Computed values

formula	symmetry	system	theory	remark	result	experimental value
CaYPt2	P4/mmm	-	HISS+SOC	-	density of states within about 0.2 eV of the Fermi level 0.357 states/eV per atom; mean Fermi velocity 8.796 10⁵ m/s	-
Ni4Al	I4/m	(001) surface, 7.1 Å film	hybrid DFT (HSE06)	doubtful: it includes the strain energy of another functional's geometry	surface energy 2.32 J/m2	-
FeZr6As2	No. 189	Sn incorporated on the As sublattice (SnAs), 1-in-6 replacement	DFT (r2SCAN)	-	density of states within about 0.4 eV of the Fermi level 0.895 states/eV per atom	-
Sn3RuLa (100) surface	No. 107	7.1 Å slab	optPBE-vdW	doubtful: it includes the strain energy of another functional's geometry	surface energy 0.95 J/m2	-
InAgSeTe (11-20) surface	No. 160	6.7 Å slab	hybrid DFT (HSE06)	-	calculated smallest direct gap 1.220 eV	-
Al4Fe5W (101) surface	No. 123	11.3 Å slab	DFT (PBEsol)	-	surface energy 2.81 J/m2	-
Rh2V	-	(100)-oriented film, ca. 10 Å thick, outermost rhodium exchanged for platinum	OFR2	-	work function 4.75 eV	-
MoSiGe	No. 153	-	DFT (PBEsol)	-	bulk modulus 200 GPa	-
HgNa2F4 (010) surface	No. 12	8.5 Å slab	DFT (r2SCAN)	-	electron affinity 3.85 eV	-
Sn3Ge2Si7	No. 156	C incorporated on the Si sublattice (CSi) (site 7 of 7), 1-in-21 replacement	hybrid DFT (HSE06)	-	calculated widest gap near the Fermi level 0.710 eV; calculated gap between filled and empty levels 0.710 eV	-
CaCsP	No. 129	neutral P self-interstitial (P(i)), simulation box of 48 atoms	DFT (PBEsol)	-	net spin moment of the cell 1 μB; largest spin moment on one atom 0.168 μB	-
Bi2Sr4Sb	No. 122	-	DFT (r2SCAN)	-	lattice constant a 10.10 Å; lattice constant c 10.15 Å	-
Ni4CoFe2	No. 139	-	DFT (PBEsol)	-	density of states within about 0.2 eV of the Fermi level 1.301 states/eV per atom; spin polarisation near the Fermi level -54.49 %; shear modulus (Hill average) 96.25 GPa; Young's modulus (Hill average) 250.2 GPa; elastic constant C11 369.2 GPa; elastic constant C12 76.25 GPa	-
MoTaS2Se2	No. 10	nanosheet, 2 ML	r2SCAN+D3(BJ)	-	work function 5.63 eV	-
GaSrN (100) surface	No. 129	13.2 Å slab	vdW-DF2	doubtful: it includes the strain energy of another functional's geometry	surface energy 0.85 J/m2	-
La2GaAl5	Amm2	(010) surface, 9.9 Å film	HSEsol+SOC	-	calculated band gap 0.00 eV	-
ZnMg2O3	No. 131	In incorporated on the Zn sublattice (InZn), 1-in-4 replacement	rVV10	doubtful	net spin moment of the cell 0.002 μB; largest spin moment on one atom 0.000 μB	-
CuSiP2	No. 122	-	r2SCAN+D3(BJ)	-	formation energy -0.17 eV/atom	-
D03-ordered triiron aluminide	-	Pb incorporated on the Al sublattice (PbAl), dopant: Pb, 25%	DFT (r2SCAN)	-	lattice constant a 5.886 Å; mean distance from the doped site to its 8 nearest neighbours 2.642 Å; change in volume per atom 5.175 %	-
RbCuTe3	C2/c	(001) surface, 11.5 Å film	DFT (PBEsol)	-	work function 4.84 eV	-
SnCd2Pb2Se5	No. 166	-	DFT (PBEsol)	-	volume 25.5 Å³/atom	-
Ce2LiO3H (100) surface	No. 71	3.4 Å slab	DFT (PBEsol)	-	net magnetic moment 0.29 μB/atom	-
L12 Fe3Ga	Pm-3m	Ti substituting for Ga, 11.1% Ti	OFR2	doubtful	density of states within about 0.4 eV of the Fermi level 0.609 states/eV per atom; spin polarisation near the Fermi level -35.02 %; net spin moment of the cell 61.16 μB; largest spin moment on one atom 2.361 μB	-
VY2O5	No. 15	-	r2SCAN+D3(BJ)	-	formation energy -3.44 eV/atom	-
orthorhombic-I ZrO2	Pbca	(010) surface, 15.1 Å film	HISS	doubtful: it includes the strain energy of another functional's geometry	surface energy 1.96 J/m2	ZrO2 (monoclinic, P21/c): mean surface energy 2.9 J/m² (surface enthalpy, hydrated surface, averaged over facets, calorimetry on nanoparticles)
Ta4Ba5O15	No. 164	-	DD-r2SCANH	-	calculated widest gap near the Fermi level 5.367 eV; calculated gap between filled and empty levels 5.367 eV	band gap 4.06 eV (undoped)
Pd5ScSi	No. 123	neutral Sc self-interstitial (Sc(i)), simulation box of 28 atoms	hybrid DFT (HSE06)	-	density of states within about 0.4 eV of the Fermi level 0.133 states/eV per atom	-
Co6V7 (10-11) surface	No. 166	11.9 Å slab	DFT (LDA)	-	work function 4.62 eV	-
Pd8NbTi2	No. 12	-	mBEEF	-	calculated band gap 0.00 eV	-
Pt4SrBa8	No. 2	neutral C at an interstitial site (C(i)), relative to the pure elements, supercell of 26 atoms	optPBE-vdW	doubtful: it includes the strain energy of another functional's geometry	formation energy 1.74 eV	-
MgAg3In3	-	(0001) film, about 11 Å thick (on the ordered crystal's own axes), with Tl for the outermost In	hybrid DFT (HSE06)	-	calculated band gap 0.00 eV	-
Zn5SSe2Te2 (100) surface	No. 119	4.1 Å slab	hybrid DFT (HSE06)	-	surface energy 0.25 J/m2	-